Computed values

Compound  System  Method  Remark  Electron Schottky barrier height with polarization pointing away from the interface [eV]  n-type Schottky barrier with polarisation pointing towards the interface [eV]  p-type SBH (polarization away from the interface) [eV]  p-type Schottky barrier with polarisation pointing towards the interface [eV]
short-circuited metal-insulator-metal stack (metal: Cu(111), insulator: wurtzite Ga0.67Sc0.33N(0001))  8 cation monolayers, chemically ordered with zigzag rows of the minor cation, single-domain state, abrupt contacts to fcc Cu strained onto the film  HSE06 band edges on the r2SCAN+rVV10 line-up  this method missed its lab check  2.16  2.19  2.16  2.13
capacitor at V = 0 (film: wurtzite Ga0.67Sc0.33N (0001), both electrodes: RhAl (001) with Al termination)  8 cation layers thick, ordered alloy with zigzag minority-cation chains, CsCl-type RhAl strained to match the film, abrupt interfaces, single domain  PBEsol on r2SCAN+rVV10 geometries  the same calculation in HSE06 missed its lab check  0.47  1.59  2.59  1.46
orthorhombic (Pca2_1) ZrO2(001) ferroelectric capacitor with W(110) electrodes at zero bias  8 cation planes thick, bcc W strained to fit the film, abrupt single-domain model, polarization counted from cubic fluorite, with 1/2 F added for each outermost cation at its top interface, polarized away from the top interface  RPBE on r2SCAN+rVV10 geometries  the same calculation in HSE06 missed its lab check  1.11  1.67  2.84  2.28